{"compound": "wurtzite GaN", "space_group": "#186", "system": "calcium–fluorine defect pair (Ca_Ga–F_i), charge -1, spin 1/2, about C1 symmetry, nucleus: Ga with 4 N at 1.89 to 1.94 Å, 1.89 Å from the atom with the most spin", "method": "DD-PBE0 on HSE06 geometries", "remark": "the isotropic part lacks core polarization", "A_iso(⁶⁹Ga) [MHz]": -118, "⁶⁹Ga anisotropic hyperfine parameter b (A∥ = a + 2b) [MHz]": 5.60}
{"compound": "zinc-blende AsGa", "space_group": "#216", "system": "titanium in an interstitial position (Ti_i), charge +2, spin 1, about C3v symmetry, nucleus: Ga with 4 As at 2.38 to 2.56 Å and 1 Ti at 2.66 Å, 2.66 Å from the atom with the most spin, mean of 3 alike", "method": "r2SCAN on HSE06 geometries", "remark": "the isotropic part lacks core polarization; in a test radical the isotropic part was over 25% off the all-electron value", "A_iso(⁶⁹Ga) [MHz]": -24.6, "⁶⁹Ga anisotropic hyperfine parameter b (A∥ = a + 2b) [MHz]": 4.37}
{"compound": "β-Ga2O3", "space_group": "#12", "system": "lithium–vacancy defect pair (LiGa–VO), charge +1, spin 1/2, on the Ga site with 4 O at a mean 1.84 Å and the O site with 3 Ga at a mean 1.91 Å, about C1 symmetry, nucleus: Ga with 4 O at 1.83 to 1.86 Å, 3.32 Å from the atom with the most spin", "method": "PBEsol on HSE06 geometries", "remark": "the isotropic part lacks core polarization", "A_iso(⁶⁹Ga) [MHz]": -21.5, "⁶⁹Ga anisotropic hyperfine parameter b (A∥ = a + 2b) [MHz]": 0.70}
{"compound": "cubic GaP", "system": "magnesium–oxygen defect pair (MgGa–OP), charge -1, spin 1/2, about Cs symmetry, nucleus: Ga with 4 P at 2.35 to 2.36 Å, 3.87 Å from the atom with the most spin, mean of 2 alike", "method": "DD-PBE0 on HSE06 geometries", "remark": "the isotropic part lacks core polarization", "A_iso(⁶⁹Ga) [MHz]": 144, "⁶⁹Ga anisotropic hyperfine parameter b (A∥ = a + 2b) [MHz]": 5.98}